Computed values

rev-vdW-DF2 run on monoclinic MoSSe (Cm), ultrathin sheet, layer count 1 finished: effective mass of electrons = 0.57 m₀